Calculated properties

formula & symmetry & case & functional & remark & result \\
\hline
ordered Ga0.6Al0.4P & Cm & - & PBE+D3(BJ) & - & volume 20.5 Å³ per atom \\
ordered In0.6Ga0.4P0.8As0.2 & R3m & - & GGA-PBE & - & energy of formation -0.26 eV per atom \\
TiSi5C6 & P3m1 & - & GGA-PBEsol & - & calculated widest gap near the Fermi level 0.857 eV; calculated gap between filled and empty levels 0.857 eV \\
Cd2ZnTe3 & I-4m2 & (100) surface, 4.5 Å film & GGA-PBEsol & - & mean distance to the nearest neighbour 2.652 Å; distance between the film's outermost nuclei 2.772 Å; shortest distance between two atoms 2.555 Å \\
intermetallic TaVRu2 (110) & P4/mmm & 8.3 Å thick & GGA-PBEsol & - & surface energy 2.92 J/m² \\
Heusler Ni2MnSb & Fm-3m & Li substituting for Ni, 25% Li & GGA-PBE & - & density of states within about 0.4 eV of the Fermi level 0.453 states/eV per atom; spin polarisation near the Fermi level -10.55 %; net spin moment of the cell 8.401 μB; largest spin moment on one atom 3.691 μB \\
AgCuS & Cmcm & (010) surface, 13.4 Å film & HSE06 & - & ionization potential 5.50 eV \\
Sb2SeTe2 & R3m & sheet, 2 layers & HSE06@PBE & doubtful & ionization potential 4.50 eV \\
ordered GaSe0.75S0.25 & Cm & ultrathin sheet, 1-layer-thick film & rVV10 & - & cleavage energy 0.31 J/m² \\
WSiC2 (11-20) & R3m & 9.3 Å thick & r²SCAN & - & work function 4.66 eV \\
AuBi2 & - & (111) film, about 8 Å thick, with Sb for the outermost Bi & GGA-PBEsol & - & work function 4.55 eV \\
anti-Th3P4-type La4Sb3 & - & Bi incorporated on the Sb sublattice (Bi_Sb), on 1 of 12 sublattice sites & GGA-PBEsol & - & density of states within about 0.4 eV of the Fermi level 0.913 states/eV per atom \\
zirconium tin sulfide (ZrSnS4) & P2/m & ultrathin sheet, 1-layer-thick film & HSE03 & - & calculated smallest direct gap 1.623 eV \\
wurtzite Si0.5Ge0.5 & - & neutral Ar interstitial (Ar_i), periodic cell with 36 atoms & r²SCAN & - & largest shift of a host atom 0.153 Å \\
L10 PdPt & P4/mmm & (110) surface, 5.8 Å film & GGA-PBEsol & - & work function 5.48 eV \\
CsRbCl2 & P-3m1 & - & GGA-PBEsol & - & calculated smallest direct gap 4.897 eV \\
rhombohedral MoS2 & - & ultrathin sheet, 1-layer-thick film & PBE+D3(BJ) & - & energy of formation -0.91 eV per atom \\
SrNbO3 & C2/m & P substituting for O (4-fold site), 1 in 18 & rev-vdW-DF2 & doubtful: it includes the strain energy of another functional's geometry & substitution energy 5.66 eV \\
ordered In0.2Ga0.8P0.6As0.4 (010) & Cm & 4.0 Å thick & GGA-PBEsol & - & surface energy 0.59 J/m² \\
ZrRuN2 & R-3m & - & PET-OMat-S (machine-learned potential) & - & volume 10.7 Å³ per atom \\
Sc2InAlO6 & R3 & neutral Sc interstitial, 40-atom cell, from the pure elements & LDA & doubtful: it includes the strain energy of another functional's geometry & defect formation energy 0.65 eV \\
ordered YGa0.5Al0.5O3 & R3 & In incorporated on the Y sublattice (In_Y) (site 1 of 2), on 1 of 8 sublattice sites & GGA-PBEsol & - & lattice constant a 5.260 Å; lattice constant c 14.29 Å; mean distance from the doped site to its 6 nearest neighbours 2.225 Å; change in volume per atom -0.640 % \\
ordered Hf0.2Ti0.8N & I4/m & neutral missing Ti atom (V_Ti), periodic cell with 30 atoms & GGA-PBE & - & density of states within about 0.4 eV of the Fermi level 0.353 states/eV per atom \\
alpha-MgCl2 & R-3m & sheet, 4 layers & PBE+D3(BJ) & - & ionization potential 8.05 eV \\
ordered Hf0.75Ti0.25S0.25Se1.75 & Cm & ultrathin sheet, 2-layer-thick film & MACE-MPA-0+D3(BJ) (machine-learned potential) & - & cleavage energy 0.51 J/m² \\
Ge2N2O & Cmc21 & (010) surface, 8.7 Å film & GGA-PBEsol & - & calculated band gap 1.79 eV \\
ScZr2C3 & I4/mmm & (001) surface, 6.9 Å film & GGA-PBE & - & density of states within about 0.2 eV of the Fermi level 0.487 states/eV per atom \\
hafnium zirconium niobium nitride (HfZrNbN3) & P3m1 & (11-20) facet, 9.5 Å thick & r²SCAN & - & density of states within about 0.2 eV of the Fermi level 0.389 states/eV per atom \\
ordered Ta0.5Nb1.5O5 & P1 & - & MACE-MPA-0 (machine-learned potential) & - & volume 12.7 Å³ per atom \\
CdScInO4 & R3m & neutral Cd vacancy, 28-atom cell & HSE06 & - & calculated widest gap near the Fermi level 1.535 eV; calculated gap between filled and empty levels 0.861 eV; net spin moment of the cell 2 μB; largest spin moment on one atom 0.607 μB \\
CuAu-type CuInSe2 & - & neutral missing Se atom (V_Se), 32-atom supercell, referenced to the pure elements & MACE-MPA-0 (machine-learned potential) & - & defect formation energy 2.00 eV \\
Ge2SbBiSe5 & P3m1 & - & LDA & - & volume 24.0 Å³ per atom \\